{"formula": "gaseous Ir(EtCp)(CO)", "xc": "ωB97M-V//ωB97X-D3(BJ)", "remark": "the singlet is spin-contaminated, so the true gap may be twice this; strong spin-orbit coupling is left out", "singlet–triplet splitting E(S) − E(T) [kJ/mol]": 6.8}
{"formula": "gaseous Ni(HCOO)Cl", "xc": "ωB97M-V//ωB97X-D3(BJ)", "remark": "the singlet is spin-contaminated, so the true gap may be twice this", "singlet–triplet splitting E(S) − E(T) [kJ/mol]": 45.4}
{"formula": "gaseous Ni(NH2NH)(tmeda)Cl", "case": "tmeda: tetramethylethylenediamine", "xc": "ωB97M-V//ωB97X-D3(BJ)", "remark": "a ground state's spin is unsure", "singlet–triplet splitting E(S) − E(T) [kJ/mol]": 13.1}
{"formula": "gaseous Ir(SiH2Cl)Cl2", "xc": "PBE0-D3(BJ)//ωB97X-D3(BJ)", "remark": "the singlet is spin-contaminated, so the true gap may be twice this; strong spin-orbit coupling is left out", "singlet–triplet splitting E(S) − E(T) [kJ/mol]": 20.3}
{"formula": "gaseous Mo(NH2O)(OH)Br2", "xc": "r2SCAN-D4//ωB97X-D3(BJ)", "remark": "the singlet is spin-contaminated, so the true gap may be twice this", "singlet–triplet splitting E(S) − E(T) [kJ/mol]": 40.1}
{"formula": "gaseous RuO(C2H5)Cp(CO)", "xc": "ωB97M-V//ωB97X-D3(BJ)", "remark": "the singlet is spin-contaminated, so the true gap may be twice this", "singlet–triplet splitting E(S) − E(T) [kJ/mol]": 10.6}
{"formula": "gaseous PtClF5", "xc": "ωB97M-V//ωB97X-D3(BJ)", "remark": "the singlet is spin-contaminated, so the true gap may be twice this; strong spin-orbit coupling is left out", "singlet–triplet splitting E(S) − E(T) [kJ/mol]": 7.4}
{"formula": "gaseous W(NH2O)(OH)Cl2", "xc": "PW6B95-D3(BJ)//ωB97X-D3(BJ)", "remark": "the singlet is spin-contaminated, so the true gap may be twice this; strong spin-orbit coupling is left out", "singlet–triplet splitting E(S) − E(T) [kJ/mol]": 29.1}